Crystal & Symmetry & measured & Method & Remark & Heat of formation [eV atom⁻¹] \\
\hline
W$_{3}$VSi$_{4}$ & #47 & - & LDA & - & 0.00 \\
WTiC$_{2}$ & #38 & - & LDA & doubtful: it includes the strain energy of another functional's geometry & -0.24 \\
Na$_{3}$LuI$_{6}$ & #146 & - & WC & - & -1.53 \\
tetragonal AgCl₄In & I4̄ & - & PBEsol & - & -0.88 \\
Mo$_{2}$N (dimolybdenum nitride) & #162 & Mo2N (phase not stated): formation enthalpy = -19.5 kcal/mol, or -0.2819 eV/atom (298 K) & LDA & doubtful: it includes the strain energy of another functional's geometry & -0.71 \\
rhombohedral Cl₆InKRb₂ & R3̄ & - & r2SCAN & - & -1.96 \\
GaNbO$_{4}$ (gallium niobate) & #12 & - & MACE-MPA-0 (machine-learned potential) & - & -2.45 \\
RuAl$_{5}$ & #140 & - & PBEsol & - & -0.31 \\
Ga$_{4}$AlBN$_{2}$As$_{4}$ & #8 & - & r2SCAN+D3(BJ)-ATM & - & -0.16 \\
Zn5S4Se & R3m & - & LDA & - & -0.89 \\
Sc$_{3}$BPb & #221 & - & LDA & - & -0.57 \\
Ta$_{2}$NbCo$_{6}$Ga$_{3}$ & #71 & - & HSE06 & - & -0.44 \\
Sn$_{3}$Bi$_{2}$Se$_{6}$ & #162 & - & PET-OMAD-S (machine-learned potential) & - & -0.36 \\
Sr$_{3}$Ca$_{3}$Ag$_{4}$Zn$_{2}$ & #12 & - & HSE06 & - & -0.19 \\
Rh$_{4}$As$_{4}$Se$_{3}$S & #8 & - & r2SCAN & - & -0.66 \\
LaNi4Sn & Cmmm & - & WC & doubtful: it includes the strain energy of another functional's geometry & -0.37 \\
Ga$_{4}$AlAsSb$_{4}$ & #160 & - & AM05 & - & -0.14 \\
KLi2SeCl & I4mm & - & LAK & - & -1.68 \\
NbWO$_{5}$ & #38 & - & HSE06 & doubtful: it includes the strain energy of another functional's geometry & -2.32 \\
La$_{3}$ScSe$_{4}$O$_{4}$ & #5 & - & PBEsol & - & -2.55 \\
Au$_{2}$CdSiS$_{3}$Te & #8 & - & r2SCAN & - & -0.33 \\
In$_{2}$Ga$_{2}$N$_{3}$As & #6 & - & PET-OMAD-S (machine-learned potential) & - & -0.07 \\
KLaSn$_{2}$O$_{6}$ & #12 & - & LDA & doubtful: it includes the strain energy of another functional's geometry & -2.33 \\
Y$_{3}$PtZn$_{2}$ & #123 & - & WC & - & -0.66 \\